DFT results

[r2SCAN meta-GGA] β-Si3N4, C_Si-P_Si, charge -1, C1 symmetry, local vibrational mode: the 5th highest of 5, in a phonon gap (remark: may lie within the host's longitudinal optical band): fractional contribution of the defect's carbon atom to the kinetic energy of the mode = 0.19, squared amplitude of the normalised mass-weighted eigenvector on one N atom at a distance of 1.51 Å from the defect C = 0.15, kinetic energy distribution (KED) fraction for one nitrogen atom in the vicinity of the defect = 0.10, squared amplitude of the normalised mass-weighted eigenvector on one N atom at a distance of 1.53 Å from the defect C = 0.10, kinetic energy distribution (KED) fraction for one silicon atom in the vicinity of the defect = 0.07, squared amplitude of the normalised mass-weighted eigenvector on one N atom at a distance of 1.52 Å from the defect C = 0.02
[r2SCAN meta-GGA] 4H-SiC, As_Si-C_Si, 4H polytype, charge +1, C1 symmetry, local vibrational mode: the 3rd highest of 6 found about its light atoms, mostly of atoms other than the defect's C, in a phonon gap (remark: the defect has a further local mode, which wasn't calculated): fractional contribution of the defect's carbon atom to the kinetic energy of the mode = 0.03
[r2SCAN meta-GGA] Si, S_Si-H_i, charge +1, C3v symmetry, local vibrational mode: the 2nd highest of 2, a bend or wag of H across its bond to Si, 2-fold degenerate: fractional contribution of the defect's hydrogen atom to the kinetic energy of the mode = 0.98
[r2SCAN meta-GGA] Ge, Si_Ge-H_i, at the measured lattice, charge +1, C3v symmetry, local vibrational mode: the 3rd highest of 4, a bend or wag of H across its bonds to Si and Ge, 2-fold degenerate: fractional contribution of the defect's hydrogen atom to the kinetic energy of the mode = 0.82, fractional contribution of the defect's silicon atom to the kinetic energy of the mode = 0.06, largest single-atom fractional contribution to the mode kinetic energy among the 3 Ge neighbors 2.38 Å away from the Si of the defect = 0.03, kinetic energy fraction of the mode localized on the 2nd largest contributor of the 3 Ge neighbors at 2.38 Å from the defect Si = 0.03, 3rd highest kinetic energy distribution (KED) fraction among the 3 germanium atoms 2.38 Å from the defect's silicon = 0.02
[r2SCAN meta-GGA] wurtzite AlN [P63mc], interstitial C, charge -2, Cs symmetry, local vibrational mode: the highest of 2: fractional contribution of the defect's carbon atom to the kinetic energy of the mode = 0.58, squared amplitude of the normalised mass-weighted eigenvector on one N atom at a distance of 1.53 Å from the defect C = 0.31, squared amplitude of the normalised mass-weighted eigenvector on one Al atom at a distance of 1.80 Å from the defect C = 0.06, tilt of the defect C atom's oscillation direction away from the c-axis = 63 degrees
[r2SCAN meta-GGA] Ga1 In1 O4 Zn1 [P2/m], H_i, Ga and Zn ordered in rows, charge +1, C1 but nearly Cs symmetry, local vibrational mode: the highest of 3, mainly a stretch of O-H: fractional contribution of the defect's hydrogen atom to the kinetic energy of the mode = 0.95, squared amplitude of the normalised mass-weighted eigenvector on one O atom at a distance of 0.97 Å from the defect H = 0.05
[r2SCAN meta-GGA] alpha-quartz SiO2 [P3221], P_Si-Va_Si, charge -3, C1 symmetry, local vibrational mode: the highest of 2 found about its light atoms, mainly a stretch of O-P (remark: further local modes may be missing): squared amplitude of the normalised mass-weighted eigenvector on one O atom at a distance of 1.45 Å from the defect P = 0.54, fractional contribution of the defect's phosphorus atom to the kinetic energy of the mode = 0.40, tilt of the defect P atom's oscillation direction away from the c-axis = 34 degrees
[r2SCAN meta-GGA] baddeleyite (ZrO2), Si_Zr-H_i, charge +1, C1 symmetry, local vibrational mode: the 4th highest of 6, mainly a stretch of O-Si: squared amplitude of the normalised mass-weighted eigenvector on one O atom at a distance of 1.64 Å from the defect Si = 0.56, fractional contribution of the defect's silicon atom to the kinetic energy of the mode = 0.21, squared amplitude of the normalised mass-weighted eigenvector on one O atom at a distance of 1.62 Å from the defect Si = 0.14, squared amplitude of the normalised mass-weighted eigenvector on one O atom at a distance of 1.69 Å from the defect Si = 0.04
[r2SCAN meta-GGA] bixbyite In2O3 [Ia-3], N on O's site next to Si on In's site, charge 0, C1 symmetry, local vibrational mode: the 2nd highest of 7 found about its light atoms, mainly a stretch of O-Si (remark: the structure may be metastable in r2SCAN): squared amplitude of the normalised mass-weighted eigenvector on one O atom at a distance of 1.71 Å from the defect Si = 0.60, fractional contribution of the defect's silicon atom to the kinetic energy of the mode = 0.25, squared amplitude of the normalised mass-weighted eigenvector on one O atom at a distance of 1.72 Å from the defect Si = 0.03, kinetic energy distribution (KED) fraction for one oxygen atom in the vicinity of the defect = 0.02, vibration angle of the defect's Si atom from a ⟨111⟩ direction = 17 degrees
[r2SCAN meta-GGA] Mg1 O1, B_Mg-H_i, charge +2, Cs symmetry, local vibrational mode: the 4th highest of 7, a bend or wag of H across its bond to O: fractional contribution of the defect's hydrogen atom to the kinetic energy of the mode = 0.84, fractional contribution of the defect's boron atom to the kinetic energy of the mode = 0.05, KE(O)/KE(mode) for O at 1.40 Å from defect B (higher ratio of 2 such atoms) = 0.02, mode kinetic energy fraction on O at 1.40 Å from the defect B atom (lower value of 2 such neighbors) = 0.02, vibration angle of the defect's H atom from a ⟨110⟩ direction = 16 degrees
[r2SCAN meta-GGA] Ga1 N1, In_Ga-H_i, charge +1, Cs symmetry, local vibrational mode: the 3rd highest of 6, a bend or wag of H across its bond to N: fractional contribution of the defect's hydrogen atom to the kinetic energy of the mode = 0.92, tilt of the defect H atom's oscillation direction away from the c-axis = 84 degrees
[r2SCAN meta-GGA] monoclinic HfO2 [P21/c], S_O-Si_Hf, charge 0, at a 4-fold site of O, C1 symmetry, local vibrational mode: the only one, mainly a stretch of O-Si (remark: may lie within the host's longitudinal optical band): squared amplitude of the normalised mass-weighted eigenvector on one O atom at a distance of 1.67 Å from the defect Si = 0.63, fractional contribution of the defect's silicon atom to the kinetic energy of the mode = 0.21
[r2SCAN meta-GGA] In1 P1, N_P-Va_P, charge +3, Cs symmetry, local vibrational mode: the 2nd highest of 3: fractional contribution of the defect's nitrogen atom to the kinetic energy of the mode = 0.94, vibration angle of the defect's N atom from a ⟨110⟩ direction = 0 degrees
[r2SCAN meta-GGA] α-Al2O3 [R-3c], C on Al's site next to Zr on Al's site, charge +2, C3 symmetry, local vibrational mode: the 2nd highest of 2, mostly of atoms other than the defect's C: fractional contribution to the mode's kinetic energy from the largest contributor of 3 oxygen atoms 1.30 Å from the defect's carbon = 0.33, KE(O)/KE(mode) for O at 1.30 Å from defect C (2nd highest ratio of 3 such atoms) = 0.33, mode kinetic energy fraction on O at 1.30 Å from the defect C atom (3rd highest value among 3 such neighbors) = 0.33
[r2SCAN meta-GGA] cubic Sc2O3 [Ia-3], N on O's site next to a vacancy of Sc, charge +2, C1 symmetry, local vibrational mode: the 2nd highest of 3, an asymmetric O-N-O stretch: fractional contribution of the defect's nitrogen atom to the kinetic energy of the mode = 0.63, squared amplitude of the normalised mass-weighted eigenvector on one O atom at a distance of 1.27 Å from the defect N = 0.27, squared amplitude of the normalised mass-weighted eigenvector on one O atom at a distance of 1.26 Å from the defect N = 0.09, vibration angle of the defect's N atom from a ⟨110⟩ direction = 9 degrees
[r2SCAN meta-GGA] O1 Zn1, O_i, charge +1, C1 symmetry, local vibrational mode: the only one, mainly a stretch of O-O: fractional contribution of the defect's oxygen atom to the kinetic energy of the mode = 0.49, fraction of the mode's kinetic energy on one O atom 1.36 Å from the defect O atom = 0.49, tilt of the defect O atom's oscillation direction away from the c-axis = 56 degrees